Simulation summary

Calculations on triclinic CsSnPO₄ (P-1) with DFT-r2SCAN yield a formation energy from the elements of -2.18 eV atom⁻¹.